GaMoO<sub>6</sub>Y (space group P2<sub>1</sub>/c, monoclinic) by r²SCAN+rVV10 => density 4.44 g/cm³, energy relative to competing phases 81 meV per atom, energy of cohesion 6.02 eV per atom
As<sub>5</sub>LaSi<sub>3</sub> (space group Cmcm, orthorhombic) by r²SCAN+rVV10 => density 4.73 g/cm³, energy relative to competing phases 143 meV per atom, energy of cohesion 4.13 eV per atom, N(E<sub>F</sub>) 0.03 per eV per atom
N<sub>5</sub>Nb<sub>2</sub>SrTi (space group Cmcm, orthorhombic) by DFT-r2SCAN => density 6.08 g/cm³, energy relative to competing phases 5 meV per atom, energy of cohesion 6.16 eV per atom, N(E<sub>F</sub>) 0.25 per eV per atom
AlAu<sub>3</sub>O<sub>4</sub> (space group Cmmm, orthorhombic) by DFT-r2SCAN => density 11.07 g/cm³, energy of cohesion 4.16 eV per atom
CoGeMoSe<sub>6</sub> (space group P1, triclinic) by r²SCAN+rVV10 => density 5.72 g/cm³, energy relative to competing phases 58 meV per atom, energy of cohesion 3.89 eV per atom, N(E<sub>F</sub>) 0.23 per eV per atom
Co<sub>3</sub>Si<sub>5</sub> (space group C2/m, monoclinic) by DFT-r2SCAN => density 5.54 g/cm³, energy relative to competing phases 23 meV per atom, energy of cohesion 5.09 eV per atom, N(E<sub>F</sub>) 0.22 per eV per atom
YCu5S4 (space group Pna21) by r²SCAN+rVV10 => density 5.34 g/cm³, energy relative to competing phases 32 meV per atom, energy of cohesion 4.48 eV per atom
NiO<sub>5</sub>SrY<sub>2</sub> (space group Pnma, orthorhombic) by r²SCAN+U => density 5.52 g/cm³, energy relative to competing phases 41 meV per atom
AgC<sub>3</sub>Zn<sub>5</sub> (space group Pc, monoclinic) by DFT-r2SCAN => density 6.55 g/cm³, energy relative to competing phases 31 meV per atom, energy of cohesion 3.66 eV per atom, N(E<sub>F</sub>) 0.13 per eV per atom
La<sub>2</sub>NiO<sub>5</sub> (space group C2/c, monoclinic) by DFT-r2SCAN => density 6.41 g/cm³, energy relative to competing phases 188 meV per atom, energy of cohesion 5.88 eV per atom
InNiPt<sub>2</sub> (space group P4/mmm, tetragonal) by DFT-r2SCAN => density 15.47 g/cm³, energy relative to competing phases 65 meV per atom, energy of cohesion 4.94 eV per atom, N(E<sub>F</sub>) 0.64 per eV per atom
InSiZn<sub>3</sub> (space group Amm2, orthorhombic) by DFT-r2SCAN => density 6.26 g/cm³, energy relative to competing phases 49 meV per atom, energy of cohesion 2.25 eV per atom, N(E<sub>F</sub>) 0.27 per eV per atom
Al<sub>3</sub>Au<sub>2</sub>Si<sub>5</sub> (space group P2<sub>1</sub>/m, monoclinic) by DFT-r2SCAN => density 5.34 g/cm³, energy relative to competing phases 62 meV per atom, energy of cohesion 4.26 eV per atom, N(E<sub>F</sub>) 0.14 per eV per atom
Cu<sub>3</sub>IrO<sub>5</sub> (space group P2<sub>1</sub>/c, monoclinic) by DFT-r2SCAN => density 8.25 g/cm³, energy relative to competing phases 117 meV per atom, energy of cohesion 4.38 eV per atom
Sc2GaO4 (space group P21/c) by DFT-r2SCAN => density 4.12 g/cm³, energy relative to competing phases 57 meV per atom, energy of cohesion 6.38 eV per atom
Cu<sub>2</sub>RhSc (space group P6<sub>3</sub>mc, hexagonal) by DFT-r2SCAN => density 7.54 g/cm³, energy relative to competing phases 199 meV per atom, energy of cohesion 4.65 eV per atom, N(E<sub>F</sub>) 0.45 per eV per atom
O<sub>24</sub>Ti<sub>15</sub>Y (space group R-3, rhombohedral) by r²SCAN+U => density 4.39 g/cm³, energy relative to competing phases 19 meV per atom
Be<sub>3</sub>NiO (space group P-4m2, tetragonal) by DFT-r2SCAN => density 4.18 g/cm³, energy relative to competing phases 270 meV per atom, energy of cohesion 4.91 eV per atom, N(E<sub>F</sub>) 0.20 per eV per atom
Ge<sub>3</sub>Nb<sub>4</sub> (space group I4/mcm, tetragonal) by DFT-r2SCAN => density 7.68 g/cm³, energy relative to competing phases 231 meV per atom, energy of cohesion 5.62 eV per atom, N(E<sub>F</sub>) 0.35 per eV per atom
CuO<sub>3</sub>Si (space group Pmma, orthorhombic) by r²SCAN+U => density 3.67 g/cm³, energy relative to competing phases 50 meV per atom
Al<sub>2</sub>K<sub>2</sub>NaO<sub>46</sub>ScSi<sub>14</sub>V<sub>8</sub> (space group P1, triclinic) by r²SCAN+U+rVV10 => density 2.28 g/cm³, energy relative to competing phases 75 meV per atom
SrCa4Si2 (space group I4/mmm) by DFT-r2SCAN => density 2.10 g/cm³, energy relative to competing phases 17 meV per atom, energy of cohesion 3.23 eV per atom, N(E<sub>F</sub>) 0.25 per eV per atom
In2SnTe (space group I-42d) by r²SCAN+rVV10 => density 5.49 g/cm³, energy relative to competing phases 19 meV per atom, energy of cohesion 2.99 eV per atom
FeIr2B (space group P63/mmc) by DFT-r2SCAN => density 15.53 g/cm³, energy relative to competing phases 38 meV per atom, energy of cohesion 6.47 eV per atom, N(E<sub>F</sub>) 0.55 per eV per atom